Computed values

With r2SCAN+rVV10, we obtain for MoOCl4 on 1 ML fcc-site H preadsorbed on Co(0001) (molecularly adsorbed at 1.19 per nm²) a closest-contact distance between adsorbate Cl and surface Co atoms not bonded to each other of 3.45 Å, a largest adsorption-induced change in Mo-Cl bond length of 0.048 Å and a largest adsorption-induced change in Mo-O bond length of -0.005 Å.